When hexagonal WTiS2Se2 (space group P-6m2, #187) ((0001) biaxial strain, ε = +1.2%) is calculated with r2SCAN+rVV10, the calculated bandgap is 0.00 eV.

We ran HSE on stannite-type Cu2ZnGeSe4 ((100) biaxial strain, ε = +2%) and found that its calculated bandgap is 0.78 eV. In experiments on unstrained Cu2ZnGeSe4 (phase not stated), the band gap is 1.63 eV (direct).